Calculated properties

Formula, Case, Functional, Remark, "ΔE_removal at the most favorable site found, with any ligands drawn from the surface [eV]"
"clean (2×2) adatom-reconstructed Si(111) surface, with rest atoms, after uptake of 15.6 Cl atoms/nm²", "removal of one surface atom as SiCl2(g), 1.53 nm² cell", HSE06//r2SCAN+rVV10, "not checked against measurements; a rebuilt layer, which a real surface needn't reach; an upper bound", 1.10